Simulation summary

Compound, Symmetry, System, Functional, Remark, E_f [eV]
Y2Ni4Ga3Si, P-4m2, "neutral Ni vacancy (site 2 of 3), 30-atom cell, from the pure elements", r²SCAN+rVV10, -, 1.03
In6NPSb4, Pmm2, "neutral In vacancy (next to 2 N), 24-atom cell, from the pure elements", DFT-LDA, doubtful: it includes the strain energy of another functional's geometry, 2.42
ZrSi2-type HfGe2, -, "neutral vacant Hf site, supercell of 30 atoms, under hafnium-rich conditions", PET-OMAD-S (machine-learned potential), -, 2.47
Co2PtNi2Al5 intermetallic, "P4mm, #99", "neutral Pt-on-Al antisite defect (next to 5 Al, 4 Ni and 4 Pt), pure-element reservoirs, 40-atom supercell", mBEEF, doubtful: it includes the strain energy of another functional's geometry, 0.92
SnGe4, Cm, "neutral Ge vacancy (site 8 of 8), 30-atom cell, Ge-rich", DFT-LDA, doubtful: it includes the strain energy of another functional's geometry, 2.04
Ta2Pt2Se5Te3, P3m1, "neutral Li interstitial, 36-atom cell, from the pure elements", SevenNet-0 (machine-learned potential), doubtful: it includes the strain energy of another functional's geometry, -1.15
magnesium lanthanum iron oxide MgLa2FeO6, "R-3, #148", "neutral O self-interstitial, pure-element reservoirs, 40-atom supercell", BEEF-vdW, doubtful: it includes the strain energy of another functional's geometry, 2.52
iridium rhodium copper silicide IrRhCuSi, "F-43m, #216", "neutral Cu-on-Rh antisite defect, pure-element reservoirs, 32-atom supercell", GGA-PBEsol, -, 0.84
Cd4SSe2Te, "R3m, #160", "neutral vacant Cd site (next to 3 S and 1 Se), pure-element reservoirs, 32-atom supercell", GGA-PBEsol, -, 3.08
ordered Sr0.8Ca0.2S, "I4/mmm, #139", "neutral H interstitial, pure-element reservoirs, 30-atom supercell", MACE-MPA-0 (machine-learned potential), -, 1.10
strontium tin sulfide SrSnS3, "Cmcm, #63", "neutral S self-interstitial, pure-element reservoirs, 30-atom supercell", PET-OMAD-S+D3(BJ) (machine-learned potential), -, 1.07
TaPt2, Immm, "neutral H interstitial, 27-atom cell, Ta-rich", TM, doubtful: it includes the strain energy of another functional's geometry, 0.53
FrAgS, Cmcm, "neutral Fr vacancy, 24-atom cell, from the pure elements", GGA-PBEsol, -, 2.76
Ti6Co5, Cmmm, "neutral H interstitial, 33-atom cell, Ti-rich", GGA-PBEsol, -, -0.47
Zr2NiAl8 intermetallic, "P4/mmm, #123", "neutral Zr-on-Al antisite defect (site 2 of 3), pure-element reservoirs, 44-atom supercell", HSE, doubtful: it includes the strain energy of another functional's geometry, 0.36
niobium sulfide Nb5S2, "P-1, #2", "neutral vacant Nb site (4-fold site), supercell of 28 atoms, under sulfur-rich conditions", r²SCAN+D3(BJ), -, 0.63
CaAgBi, Cmc21, "neutral Cu interstitial, 24-atom cell, from the pure elements", r²SCAN, -, 1.55
yttrium nickel gallium silicide Y3NiGa3Si2, "P31m, #157", "neutral vacant Si site, pure-element reservoirs, 27-atom supercell", SOGGA11, doubtful: it includes the strain energy of another functional's geometry, 0.99
magnesium rhodium germanide MgRh4Ge6, "I-42m, #121", "neutral N interstitial, pure-element reservoirs, 33-atom supercell", r²SCAN, -, 1.58
InGa6P2As5, Imm2, "neutral Ga vacancy (site 5 of 6), 28-atom cell, from the pure elements", PET-OMat-S+D3(BJ) (machine-learned potential), -, 3.58
TiAl5 intermetallic, "Cmmm, #65", "neutral H interstitial, supercell of 36 atoms, under aluminum-rich conditions", DFT-LDA, doubtful: it includes the strain energy of another functional's geometry, 0.10
MgLa9Sn2 intermetallic, "P4/mmm, #123", "neutral vacant La site (site 4 of 4), pure-element reservoirs, 24-atom supercell", SevenNet-0 (machine-learned potential), -, 0.56
indium gallium phosphide InGa5P6, "P2, #3", "neutral In-on-Ga antisite defect (site 2 of 3), pure-element reservoirs, 24-atom supercell", DFT-LDA, doubtful: it includes the strain energy of another functional's geometry, 0.42
Ti3Nb2Ge3, P63/mcm, "neutral Nb-on-Ti antisite, 32-atom cell, from the pure elements", r²SCAN, -, 0.52
ScPt7 intermetallic, "Fm-3m, #225", "neutral vacant Pt site (next to 12 Pt), supercell of 32 atoms, under scandium-rich conditions", PET-OMat-S (machine-learned potential), -, 0.72
Al2Ga4P3As3, "Pm, #6", "neutral P self-interstitial, pure-element reservoirs, 24-atom supercell", GGA-PBEsol, -, 2.85
rubidium scandium mercury bromide RbScHgBr6, "P312, #149", "neutral H interstitial, pure-element reservoirs, 27-atom supercell", DFT-LDA, doubtful: it includes the strain energy of another functional's geometry, 1.40
In3Al2N5, Imm2, "neutral In interstitial, 30-atom cell, from the pure elements", r²SCAN, -, 7.83
Nb2TaSiC4, "P3m1, #156", "neutral Ta-on-Si antisite defect, pure-element reservoirs, 32-atom supercell", DFT-LDA, doubtful: it includes the strain energy of another functional's geometry, -0.36
nickel indium tin sulfide Ni3InSnS2, "R-3m, #166", "neutral vacant In site, pure-element reservoirs, 28-atom supercell", r²SCAN, doubtful, 1.46
MgInAl intermetallic, "P4/nmm, #129", "neutral vacant In site, pure-element reservoirs, 54-atom supercell", r²SCAN, -, 0.41
cadmium mercury zinc telluride Cd3Hg2ZnTe6, "P1, #1", "neutral Zn-on-Cd antisite defect (site 2 of 3), pure-element reservoirs, 36-atom supercell", r²SCAN, doubtful: it includes the strain energy of another functional's geometry, -0.09